Q: What does HSE06 give for interstitial O near the interface of orthorhombic Hf0.5Zr0.5O2(100) on amorphous SiO2 (1.0 Å into the amorphous SiO2 from interface 2, bonded to 1 O at charge +2, bonded to 1 Hf + 1 Si at charge -2) (remark: one site in one model; a metastable level; includes a wider rearrangement of the stack; the defect moves or rebonds away from this site; its depth differs with its charge; this method missed its lab check)?
A: The defect charge transition energy (+2/+1) above the valence band edge of orthorhombic Hf0.5Zr0.5O2 is 2.50 eV, the ε(+2/+1) below the CBM of orthorhombic Hf0.5Zr0.5O2 is 3.06 eV, the E(+2/+1) − EV, with EV of amorphous SiO2 is 2.98 eV, the EC − Et (+2/+1, a-SiO2) is 4.49 eV, the defect charge transition energy (0/-1) above the valence band edge of orthorhombic Hf0.5Zr0.5O2 is 2.61 eV and the ε(0/-1) below the CBM of orthorhombic Hf0.5Zr0.5O2 is 2.95 eV.

Task: estimate the HISS result for interstitial O in amorphous In-Zn-O with an In/Zn atomic ratio of 1/1 (at a site where it rests at charge 0 as a peroxide ion, with O bonded to In at 2.19 Å, In at 2.23 Å, In at 2.30 Å, and O bonded to Zn at 1.99 Å, In at 2.27 Å, Fermi level at the conduction band minimum, against ½O2) (remark: a learned potential made the glass; not checked against measurements, and a related check on crystals missed; one site in one model; includes a lasting rearrangement of the glass).
Answer: charged-state formation energy (q = -2) -1.68 eV

Task: estimate the ωB97X-D3(BJ) result for gas-phase ligand exchange between RhF6 and In(CH3)3 to form Rh(CH3)F5 and In(CH3)2F (remark: a species has a lower, rearranged form; a species is a high-lying quartet, not what would really form).
Answer: ΔSr(T = 298 K, P = 1 bar) 28.6 J/(mol K) and zero-point energy correction to the reaction enthalpy 1.2 kJ mol⁻¹

Q: What does HSE06 give for a dangling bond on a Si atom back-bonded to three Si atoms, with O added, near the interface between Al2O3 and Si(001) (0.9 Å below the upper Al2O3/Si(001) interface (interface 1), in the Si) (remark: one site in one model; the passivant also bonds to other atoms)?
A: The net spin moment of the cell at charge -1 is 0.00 μB, the shortest bond length of the O atom, to Si, charge state -1 is 1.591 angstrom and the IAO atomic charge of O for the defect in charge state -1 is -0.90 e.

Q: What does HSE06 give for the Y-C pair (Y_Al–C_O) in alpha-Al2O3 (charge -1, spin 1/2, about C1 symmetry, nucleus: O with 4 Al at 1.85 to 1.96 Å, 2.65 Å from the atom with the most spin)?
A: The smallest-magnitude principal value of the ¹⁷O hyperfine tensor is -19.5 MHz, the principal component of A(¹⁷O) with the second-largest magnitude is -19.6 MHz, the ¹⁷O A-tensor eigenvalue of largest magnitude is -32.4 MHz and the core contribution to the ¹⁷O Fermi contact term is 2.92 MHz.

Task: estimate the r2SCAN-D4//ωB97X-D3(BJ) result for an intermediate minimum on the potential energy surface for the gas-phase ligand exchange TiHI3 + BH3 → TiH2I2 + BH2I (singlet state, old and new bonds both present) (remark: not checked against measurements).
Answer: relative enthalpy ΔH at 298 K (isolated reactants taken as zero) -106.4 kJ mol⁻¹

Task: estimate the r2SCAN result for an Ge atom occupying an Zr site in amorphous Zr41Si11N48 (arithmetic mean over sites) (remark: a learned potential made the glass).
Answer: QTAIM charge of Ge 1.55 e, Bader region volume of the Ge atom 11.3 Å^3, atomic magnetic moment of Ge 0 μB and first-neighbour distance of the Ge atom 1.89 angstrom

Task: estimate the HSE06 ΔSCF on r2SCAN+rVV10 geometries result for a C atom (in C11H24N3Zr; bonded to H and 2 C; one of 4 alike) of reacted ZrCp(NMe2)3 (turned into C11H24N3Zr (with H from the slab, on Hf and O)) on hydroxylated monoclinic HfO2(001) surface (7.6 bridging OH/nm²) (coverage = 0.95/nm2) (remark: not checked against measurements; other products may be lower).
Answer: core-level shift of C 1s relative to C bonded to H, 2 C and Zr in gaseous ZrCp(NMe2)3 -1.29 eV

Q: What does PBEsol on r2SCAN geometries give for Os diffusion via vacancies in Ir-Al compound IrAl (#221) (initial configuration Os on Al site plus V(Al), ground-state pair has Os shifted to the Ir site) (remark: not checked against measurements; the host rearranges differently round the pair and the lone vacancy)?
A: The vacancy–solute binding energy, positive for attraction is 0.54 eV.

Q: What does RPBE//rev-vdW-DF2 give for HCHO adsorbed on Ir(111) precovered with 1.9 (Cp) per nm² (1.61 nm² cell) (remark: the same calculation in rev-vdW-DF2 missed its lab check on clean surfaces; an adsorbed state may be short-lived; the layer has a lower arrangement that the search missed; the clean surface's cell may differ in width)?
A: The adsorption energy penalty vs. the clean surface (positive = weaker binding) is 0.15 eV.

Q: What does rev-vdW-DF2 give for Sn in place of one Si atom 2.6 Å below the Si/Ti-terminated Ti5Si3(0001) surface?
A: The Sn z-coordinate relative to the top atoms of the clean slab (positive towards vacuum) is -2.53 angstrom, the shift of Sn from its lattice site is 0.05 angstrom, the shortest Sn–Ti distance is 2.68 angstrom, the shortest Sn–Si distance is 3.02 angstrom, the Bader net atomic charge Q(Sn) is -1.33 e and the largest atomic displacement in the host lattice is 0.19 angstrom.

Task: estimate the HSE06 on r2SCAN geometries result for an O atom (bonded to 1 Ga and 2 Zn at 1.82 to 2.03 Å) in amorphous Ga-Zn oxide (Ga:Zn = 2:1) (defect-free, quenched sample 6) (remark: such values missed their lab check; a learned potential made the glass).
Answer: ¹⁷O QCC (C_Q) 5.46 MHz

Task: estimate the ωB97X-D3(BJ) result for the gas-phase oxidative-addition TS for RhH(PF3)3 + Si2H6 → RhH(SiH3)2(PF3)3 (on the S = 0 spin surface).
Answer: magnitude of the imaginary wavenumber 112 cm⁻¹ and net Hirshfeld charge on the first reactant moiety 0.06 e

Task: estimate the r2SCAN+rVV10//rev-vdW-DF2 result for the NiSi(010) surface step SiI3CH2CHCH2(ad) → SiI2CH2CHCH2(ad) + I(ad) (Ni/Si-terminated, cell edges b < a < c) (remark: the same calculation in rev-vdW-DF2 missed its lab check).
Answer: intrinsic activation energy of the surface step, from the adsorbed reactant 0.23 eV and transition-state energy relative to the gas-phase reactant -2.50 eV

Task: estimate the transition-state theory on RPBE with r2SCAN+rVV10's prefactor result for a single Bi adatom at a close-packed step on vicinal Au(100) (remark: the same calculation in r2SCAN+rVV10 missed its lab check on barriers; the prefactor is assumed, and may be tenfold off).
Answer: exchange-mediated step-descent rate per path, 25 °C 4.3 s⁻¹, exchange-mediated step-descent rate per path, 100 °C 910 s⁻¹, exchange-mediated step-descent rate per path, 250 °C 410000 s⁻¹ and exchange-mediated step-descent rate per path, 400 °C 1.2e+07 s⁻¹

Task: estimate the rev-vdW-DF2 result for the reaction SiHCl3* → SiCl3* + H* on Si-terminated tetragonal MoSi2(112) precovered with 3.6 (Cp) per nm² (A = 1.65 nm²) (remark: the barrier may be too high, as the path starts above the reactants' lowest state; the layer rearranges into a higher form than its reference, and a lower one may exist; the search may have missed a lower arrangement of the layer; the barrier may be too low, as DFT didn't follow the whole path).
Answer: transition-state Si–H bond length for the bond being broken 2.27 angstrom, absolute value of the transition-state imaginary frequency, frozen slab 152 cm⁻¹, net atomic Bader charges summed over the adsorbate in the transition state -0.66 e and ZPE correction to Ea,fwd -0.13 eV

Task: estimate the rev-vdW-DF2//r2SCAN+rVV10 result for the removal of one surface atom as SrF2(g) on tetragonal SrTiO3(001) surface with TiO2 termination, bare to begin with, plus 5.0 adsorbed HF per nm² (cell area 1.21 nm²) (remark: not checked against measurements; a rebuilt layer, which a real surface needn't reach; an upper bound).
Answer: removal energy at the easiest site found, with any ligands taken from the surface 5.09 eV

Q: What does r2SCAN+rVV10 on rev-vdW-DF2 geometries give for an ordered monolayer of the sulfonic acid C6H6O3S (R-SO3H → RSO3* + H*, R = phenyl, H* on a surface anion) on adsorbate-free rutile-type GeO2(110) (4.2 molecules/nm², 3 per cell) (remark: this kind of calculation missed its lab check; sensitive to the slab's thickness; such changes were mostly too negative; not every molecule is bonded to the surface; protons moved, so the layer isn't quite the equation's product)?
A: The work function shift ΔΦ on coating (vacuum-level step, excluding band bending) is -2.65 eV.

Q: What does HSE06 give for Ir substituting for In (Ir_In) in indium aluminum phosphide InAlP2 (#115) (chemical potentials referenced to the elemental phases) (remark: a hybrid suits this metal reservoir poorly; not checked against measurements)?
A: The charge-state -2 formation energy (EF at the VB maximum) is 5.11 eV.

Q: What does r2SCAN+rVV10 on rev-vdW-DF2 geometries give for an ordered monolayer of the alkyne C12H5F17 (R-C≡CH → RCC* + ½ H2, R = 1H,1H,2H,2H-perfluorodecyl) on clean RuAl(110) surface (3.19 molecules/nm², 2 per cell) (remark: this kind of calculation missed its lab check; r2SCAN+rVV10's magnetism here may be an artefact; such changes were mostly too negative)?
A: The ΔWF upon coating is 0.96 eV.

Task: estimate the rev-vdW-DF2//r2SCAN+rVV10 result for the reaction ZrI2* + F* + SiI4(g) → ZrI3* + SiFI3(g) at a top Zr atom (originally bonded to 6 F) on β-ZrF4 (-111) surface (cell area 1.80 nm²) (remark: not checked against measurements).
Answer: reaction energy of ligand uptake 0.10 eV

Task: estimate the r2SCAN result for the In-Al pair (In_Zn–Al_Zn) in zincblende ZnSe (charge state 0) (remark: such values missed their lab check, which had only other elements).
Answer: initial-state Se 3d core-level shift ΔEB with respect to the perfect crystal for the atom at 4.6 Å from the defect centre 0.17 eV, initial-state Zn 2p core-level shift ΔEB with respect to the perfect crystal for the atom at 4.7 Å from the defect centre 0.11 eV, Zn 2p binding-energy shift from the defect-free crystal in the initial-state approximation (average of 2 atoms 5.0 Å from the defect center) -0.14 eV and initial-state Zn 2p core-level shift ΔEB with respect to the perfect crystal for the atom at 5.4 Å from the defect centre -0.14 eV

Q: What does r2SCAN give for Zr migration by the vacancy mechanism in Ti3SiC2 (P63/mmc) (on Si's site, paired with a vacancy of Si)?
A: The QTAIM charge of Zr in the ground-state configuration is 0.39 e, the local magnetic moment on Zr in the most stable configuration is 0 μB, the ΔV_rel (ground state) is 7.0 Å^3, the d_min(Zr-Ti) in the lowest-energy configuration is 2.73 angstrom and the d_min(Zr-Si) in the lowest-energy configuration is 2.94 angstrom.

Q: What does harmonic transition-state theory on r2SCAN+rVV10//rev-vdW-DF2 give for H transfer from adsorbed SiH2Cl2 to the surface, leaving adsorbed SiHCl2, on Si-terminated C54-TiSi2(111) already bearing 4.4 CH3CH(CH3)O per square nanometer (A = 1.36 nm²) (remark: the same calculation in rev-vdW-DF2 missed its lab check on clean surfaces' barriers; the surface itself rearranges; the layer rearranges into a higher form than its reference, and a lower one may exist; an adsorbed state may be short-lived; the layer has a lower arrangement that the search missed; counts from the reactant's rearranged layer; the top may be too high, as its layer is in a higher form than the reactant's; the search may have missed a lower arrangement of the layer; getting through the layer probably has a higher barrier)?
A: The log10 of the backward rate constant in site⁻¹ s⁻¹ at 300 °C and unit coverages is 7.1.